Computed values

r²SCAN run on CaAlIn (space group Imma), 1 + 1 superlattice finished: avg. distance from In to its 6 NNs = 2.968 Å
r²SCAN run on YScAlInN4 (space group Pm), 2 + 2 superlattice finished: avg. distance from In to its 6 NNs = 2.319 Å, avg. distance from Al to its 6 NNs = 2.273 Å